Simulation summary

Ag2MgSiTe4 in I-4, temperature: 300
functional: Boltzmann equation in r2SCAN
κl,avg (300 K, phonon BTE, r2SCAN): 1.00 W/(m K)
κ_lat along the lowest-conductivity axis (T = 300 K, BTE, r²SCAN): 0.99 W/(m K)
ratio of largest to smallest principal lattice thermal conductivity at room temperature from the phonon Boltzmann equation at the r²SCAN level: 1.01
mean phonon Γ/ω (r2SCAN, 300 K): 4.0 %
proportion of κL due to wave-like phonon tunnelling at room temperature (Boltzmann equation, r2SCAN): 8.61 %

Ge3Te4 in No. 166, temperature: 300
functional: Boltzmann equation in r2SCAN+rVV10
remark: without scattering by electrons; metallic, and in good metals electrons carry most of the heat; the lattice part leaves out scattering by electrons, so may be too high
κl,avg (300 K, phonon BTE, r2SCAN): 1.69 W/(m K)
κ_lat along the lowest-conductivity axis (T = 300 K, r2SCAN+rVV10): 0.60 W/(m K)
κ_lat anisotropy (most conductive over least conductive direction) at room temperature in r2SCAN with a dispersion correction: 3.68

Mg4SSe2Te in No. 31, temperature: 300
functional: Boltzmann equation in r2SCAN
κl,avg (300 K, phonon BTE, r2SCAN): 7.68 W/(m K)
κ_lat along the lowest-conductivity axis (T = 300 K, BTE, r²SCAN): 7.07 W/(m K)
ratio of largest to smallest principal lattice thermal conductivity at room temperature from the phonon Boltzmann equation at the r²SCAN level: 1.21
mean phonon Γ/ω (r2SCAN, 300 K): 0.9 %
proportion of κL due to wave-like phonon tunnelling at room temperature (Boltzmann equation, r2SCAN): 1.35 %

CdMgTe4Zn2 in No. 82, temperature: 300
functional: Boltzmann equation in r2SCAN+rVV10
κl,avg (300 K, phonon BTE, r2SCAN): 6.75 W/(m K)
κ_lat along the lowest-conductivity axis (T = 300 K, BTE, r²SCAN): 6.56 W/(m K)
ratio of largest to smallest principal lattice thermal conductivity at room temperature from the phonon Boltzmann equation at the r²SCAN level: 1.04
r2SCAN BTE mode-averaged phonon linewidth normalized by frequency at room temperature: 1.18 %
proportion of κL due to wave-like phonon tunnelling at room temperature (Boltzmann equation, r2SCAN): 1.11 %

CuS3TiTl in No. 36, temperature: 300
functional: Boltzmann equation in r2SCAN+rVV10
κl,avg (300 K, phonon BTE, r2SCAN): 1.36 W/(m K)
κ_lat along the lowest-conductivity axis (T = 300 K, r2SCAN+rVV10): 0.47 W/(m K)
κ_lat anisotropy (most conductive over least conductive direction) at room temperature in r2SCAN with a dispersion correction: 5.73
mean fractional phonon linewidth ⟨Γ/ω⟩ at room temperature from vdW-corrected r²SCAN: 4.8 %
proportion of κL due to wave-like phonon tunnelling at room temperature (Boltzmann equation, r2SCAN): 12.00 %

AgInMg2Te4 in No. 31, temperature: 300
functional: Boltzmann equation in r2SCAN+rVV10
κl,avg (300 K, phonon BTE, r2SCAN): 2.03 W/(m K)
κ_lat along the lowest-conductivity axis (T = 300 K, BTE, r²SCAN): 1.85 W/(m K)
ratio of largest to smallest principal lattice thermal conductivity at room temperature from the phonon Boltzmann equation at the r²SCAN level: 1.19
mean fractional phonon linewidth ⟨Γ/ω⟩ at room temperature from vdW-corrected r²SCAN: 1.8 %
proportion of κ_lat due to interband phonon tunnelling at room temperature (r2SCAN with vdW interactions): 3.97 %

As4BeSn2Zn in No. 82, temperature: 300
functional: Boltzmann equation in r2SCAN
κl,avg (300 K, phonon BTE, r2SCAN): 18.34 W/(m K)
κ_lat along the lowest-conductivity axis (T = 300 K, BTE, r²SCAN): 16.57 W/(m K)
ratio of largest to smallest principal lattice thermal conductivity at room temperature from the phonon Boltzmann equation at the r²SCAN level: 1.16
r2SCAN BTE mode-averaged phonon linewidth normalized by frequency at room temperature: 0.44 %
proportion of κL due to wave-like phonon tunnelling at room temperature (Boltzmann equation, r2SCAN): 0.25 %

CdGaPS in No. 29, temperature: 300
functional: Boltzmann equation in r2SCAN
κl,avg (300 K, phonon BTE, r2SCAN): 10.67 W/(m K)
lattice thermal conductivity along the least conductive direction at room temperature (r2SCAN): 9.00 W/(m K)
ratio of largest to smallest principal lattice thermal conductivity at room temperature from the phonon Boltzmann equation at the r²SCAN level: 1.29
r2SCAN BTE mode-averaged phonon linewidth normalized by frequency at room temperature: 0.80 %
proportion of κL due to wave-like phonon tunnelling at room temperature (Boltzmann equation, r2SCAN): 1.00 %

BaO6Ta2 in No. 55, temperature: 300, grain: 20
functional: Boltzmann equation in r2SCAN
κl,avg (300 K, phonon BTE, r2SCAN): 4.69 W/(m K)
ratio of largest to smallest principal lattice thermal conductivity at room temperature from the phonon Boltzmann equation at the r²SCAN level: 3.87
r2SCAN BTE mode-averaged phonon linewidth normalized by frequency at room temperature: 2.79 %
proportion of κL due to wave-like phonon tunnelling at room temperature (Boltzmann equation, r2SCAN): 10.10 %
mean phonon thermal conductivity κph at room temperature and 20 nm grain size calculated with the r2SCAN functional: 3.11 W/(m K)

La2CoO4 in P42/ncm, temperature: 300, grain: 50
functional: Boltzmann equation in r2SCAN
remark: without scattering by spins
κl,avg (300 K, phonon BTE, r2SCAN): 2.43 W/(m K)
κ_lat along the lowest-conductivity axis (T = 300 K, BTE, r²SCAN): 2.37 W/(m K)
ratio of largest to smallest principal lattice thermal conductivity at room temperature from the phonon Boltzmann equation at the r²SCAN level: 1.04
mean phonon thermal conductivity κph at room temperature and 50 nm grain size calculated with the r2SCAN functional: 2 W/(m K)

rhombohedral Sb2Te3, temperature: 300
functional: Boltzmann equation in r2SCAN+D4
κl,avg (300 K, phonon BTE, r2SCAN): 1.49 W/(m K)
κ_lat along the lowest-conductivity axis (T = 300 K, r2SCAN+rVV10): 0.612 W/(m K)
ratio of largest to smallest principal lattice thermal conductivity at room temperature from the phonon Boltzmann equation at the r²SCAN level: 3.16
mean fractional phonon linewidth ⟨Γ/ω⟩ at room temperature from vdW-corrected r²SCAN: 3.6 %
proportion of κL due to wave-like phonon tunnelling at room temperature (Boltzmann equation, r2SCAN): 10.82 %
expt.: thermal conductivity = 0.024 W/(cm K) (298 K, lattice part)

Ge2Te3 in C2/m, temperature: 300, grain: 20
functional: Boltzmann equation in r2SCAN+rVV10
remark: relaxed again to a volume 9% smaller than its try's
κl,avg (300 K, phonon BTE, r2SCAN): 0.56 W/(m K)
κ_lat along the lowest-conductivity axis (T = 300 K, BTE, r²SCAN): 0.33 W/(m K)
ratio of largest to smallest principal lattice thermal conductivity at room temperature from the phonon Boltzmann equation at the r²SCAN level: 2.05
r2SCAN BTE mode-averaged phonon linewidth normalized by frequency at room temperature: 2.83 %
proportion of κL due to wave-like phonon tunnelling at room temperature (Boltzmann equation, r2SCAN): 12.68 %
mean phonon thermal conductivity κph at room temperature and 20 nm grain size calculated with the r2SCAN functional: 0.418 W/(m K)